Calculated properties

## Ga adatom on free-standing 1L 1H-MoSe2 with a V_Mo + 3V_Se defect complex of adjacent sites, cut from the upper face
HSE06+rVV10 on r2SCAN+rVV10 geometries results
remark: the same calculation in r2SCAN+rVV10 missed its lab check
E_ads at the most favorable site, referenced to the isolated atom, positive for binding: 3.37 eV
transition-state energy for penetration relative to the free atom: -2.55 eV
ΔE_min (ref. adatom on pristine sheet): -2.02 eV
relative energy of the pass-through transition state (zero: adatom on pristine sheet): -1.20 eV

## single Sc atom on freestanding monolayer 1H-WS2 with an O_S substitutional defect in the upper face
HSE06+rVV10 on r2SCAN+rVV10 geometries results
remark: the same calculation in r2SCAN+rVV10 missed its lab check
E_ads at the most favorable site, referenced to the isolated atom, positive for binding: 2.92 eV
transition-state energy for penetration relative to the free atom: 1.21 eV
ΔE_min (ref. adatom on pristine sheet): -1.49 eV
relative energy of the pass-through transition state (zero: adatom on pristine sheet): 2.65 eV

## molybdenum (space group Im-3m, #229), Cu_Mo-B_i pair, 108-atom host supercell
PBEsol on rescaled r2SCAN geometries results
remark: not checked against measurements; the interaction reaches far, so further shells and periodic images may matter
binding energy of the lowest-energy configuration found (positive = attractive): 1.049 eV

## 1T-PtS2 monolayer, free-standing, with one top-side S point vacancy and one Zn atom
rev-vdW-DF2 on r2SCAN+rVV10 geometries results
remark: the same calculation in r2SCAN+rVV10 missed its lab check
E_ads at the most favorable site, referenced to the isolated atom, positive for binding: 0.89 eV
transition-state energy for penetration relative to the free atom: 0.87 eV

## copper (space group Fm-3m, #225), pair of substitutional Ti and F atoms on the Cu sublattice, 108-atom host supercell
RPBE on rescaled r2SCAN geometries results
remark: the same calculation in r2SCAN missed its lab check on indium's pairs in Cu and Ag
binding energy of the lowest-energy configuration found (positive = attractive): 0.793 eV

## Al (space group Fm-3m), O-S pair (interstitial O and S off-centre on a vacant Al site), 108-site supercell, 4.99 Å apart, sharing no host neighbours, O beside 4 Al, S beside 5 Al
PBEsol on rescaled r2SCAN geometries results
remark: not checked against measurements; may include binding to the vacancy beside S; may not be converged with the k-mesh
binding energy of the complex (positive if association is favoured): 0.076 eV

## one Pb atom on free-standing monolayer 1H-WSe2 with a vacancy of one W and three of its Se neighbours (cut from the upper face)
HSE06+rVV10 on r2SCAN+rVV10 geometries results
remark: the same calculation in r2SCAN+rVV10 missed its lab check
E_ads at the most favorable site, referenced to the isolated atom, positive for binding: 3.34 eV
transition-state energy for penetration relative to the free atom: -2.08 eV
ΔE_min (ref. adatom on pristine sheet): -2.39 eV
relative energy of the pass-through transition state (zero: adatom on pristine sheet): -1.13 eV

## copper dialuminide (space group I4/mcm, #140), substitutional Mn-Mn pair on Cu sites, theta-phase crystal structure, 96 atomic sites per supercell
RPBE on rescaled r2SCAN geometries results
remark: not checked against measurements; the functionals find different magnetic states
binding energy of the lowest-energy configuration found (positive = attractive): 0.242 eV